Task: estimate the r2SCAN with spin-orbit coupling result for InGeTe<sub>3</sub> in R-3.
Answer: VBM spin splitting (r2SCAN) 0.000 meV, r2SCAN Rashba coefficient α<sub>R</sub> at the valence band maximum 0.00 eV Å, r²SCAN spin-splitting energy ΔE at the CBM 0.000 meV, Rashba coupling strength α<sub>R</sub> at the bottom of the conduction band in r2SCAN 0.00 eV Å and valley splitting Δ<sub>v</sub> of the valence band edge at the r²SCAN level 0.000 meV

Q: What does r2SCAN with spin-orbit coupling give for GaOF in Pmn2<sub>1</sub>?
A: The VBM spin splitting (r2SCAN) is 0.000 meV, the r2SCAN Rashba coefficient α<sub>R</sub> at the valence band maximum is 0.01 eV Å, the r²SCAN spin-splitting energy ΔE at the CBM is 0.000 meV, the Rashba coupling strength α<sub>R</sub> at the bottom of the conduction band in r2SCAN is 0.02 eV Å and the valley splitting Δ<sub>v</sub> of the valence band edge at the r²SCAN level is 0.000 meV.

Task: estimate the r2SCAN with spin-orbit coupling result for In<sub>3</sub>TlI<sub>2</sub>Br<sub>2</sub> in Pmm2.
Answer: VBM spin splitting (r2SCAN) 36 meV, r2SCAN Rashba coefficient α<sub>R</sub> at the valence band maximum 0.42 eV Å, fraction of the valence-band-edge spin texture along a single axis (r2SCAN) 95 %, r2SCAN overall share of valence-band-edge spins along a single axis 94 % and r²SCAN spin-splitting energy ΔE at the CBM 153 meV

Q: What does r2SCAN with spin-orbit coupling give for Ag<sub>3</sub>Na<sub>2</sub>CsP<sub>2</sub> in R-3m?
A: The VBM spin splitting (r2SCAN) is 0.000 meV, the r2SCAN Rashba coefficient α<sub>R</sub> at the valence band maximum is 0.00 eV Å, the r²SCAN spin-splitting energy ΔE at the CBM is 0.000 meV, the Rashba coupling strength α<sub>R</sub> at the bottom of the conduction band in r2SCAN is 0.00 eV Å and the valley splitting Δ<sub>v</sub> of the valence band edge at the r²SCAN level is 0.000 meV.